Computed values

crystal & functional & remark & k$_{edge}$ per path for hopping along the step foot (T = 25 °C) [s⁻¹] & k$_{edge}$ per path for hopping along the step foot (T = 100 °C) [s⁻¹] & k$_{edge}$ per path for hopping along the step foot (T = 250 °C) [s⁻¹] & k$_{edge}$ per path for hopping along the step foot (T = 400 °C) [s⁻¹] \\
\hline
single Sb atom adsorbed at a close-packed step of Au(100) & transition-state theory on r2SCAN+rVV10 & this method missed its lab check on barriers & 50000 & 1.8e+06 & 1e+08 & 1e+09 \\